Computed values

crystal	space group	system	theory	remark	result	experimental value
HgFe5O8	I-4m2, #119	-	PBE+U	-	a-axis lattice constant 6.150 Å; unit-cell parameter c 8.880 Å	-
ordered Hg0.375Zn0.625S	P3m1, #156	-	PET-OMat-S (machine-learned potential)	-	E_form -0.5 eV/atom	-
ordered Ge0.125Si0.875C	P3m1, #156	+2% strain applied along the [0001] axis	DFT-r2SCAN	doubtful: the result may have an error that comes from the set-up or the analysis	conduction-band effective mass 0.36 m₀	-
α-MoSi2	I4/mmm	+0.8% uniaxial strain along [110]	DFT-PBE	-	a-axis lattice constant 3.229 Å; unit-cell parameter c 7.864 Å; volumetric mass density 6.162 g cm⁻³; average distance from each atom to its closest neighbor 2.601 Å; minimum distance from Si to its nearest neighbors 2.593 Å; longest Si bond length in the first coordination shell 2.655 Å	unstrained MoSi2 (C11b, I4/mmm): a = 3.2, c = 7.86 Å, density = 6.3 g/cm³
Sn4Ge3Si5	Cm, #8	-1% equibiaxial strain in (010)	revPBE	-	cell volume per atom 29 Å³ per atom	-
elemental antimony	R-3m, #166	initial space group P21/m	DFT (LDA)	doubtful	density of states within about 0.4 eV of the Fermi energy 0.463 states/eV per atom; energy difference ΔE with respect to the R-3m phase 34.62 meV atom⁻¹	-
In6P4SbAs	C2, #5	+1.8% shear deformation between [100] and [010]	DFT-PBE	-	strain energy per atom 0.914 meV atom⁻¹; τ 0.608 GPa	-
In2CTe	R3m, #160	-	PBE+D4	-	lowest optical phonon frequency at Γ (imaginary shown as negative) 51.72 1/cm	-